Simulation summary

[RPBE] in-plane diffusion of Si in the Σ3 (112)/[11̄0] symmetric tilt GB of BCC Mo (remark: the same calculation in r2SCAN missed its lab check): energy barrier for migration along [11̄0] of the pair formed by Si on a Mo site and a Mo vacancy = 1.33 eV, energy barrier for migration along [111̄] of the pair formed by Si on a Mo site and a Mo vacancy = 1.25 eV, Si interstitial/interstitialcy migration energy, [11̄0] direction = 1.24 eV, Si interstitial/interstitialcy migration energy, [111̄] direction = 1.32 eV